Computed values

Hf2SnGeO8 in Immm; PBEsol; longest Sn–neighbour distance in the first coordination sphere 2.101 Å